LC-ωPBE-D3(BJ)/SMD//B3LYP-D4 gives H₃O⁺-assisted HF cleavage of the Si–O bond in Si(OH)₃–OPO(OH)₂ (PSG cluster model) in aqueous solution (explicit solvation by 3 extra waters, 1 molar etchant in preassociated form, associative channel) (remark: this method missed its lab check) a relative free energy at 25 °C of the adduct formed as the second intermediate, with the sum of the isolated reactants set to zero of -13.6 kJ mol⁻¹.